When Ir2Al3 intermetallic (P-3m1) is calculated with PBEsol, the cell volume per atom is 15.4 Å³/atom.
We ran PBEsol on TaAlC2 (tantalum aluminum carbide) (P4/mmm) and found that its cell volume per atom is 10.4 Å³/atom.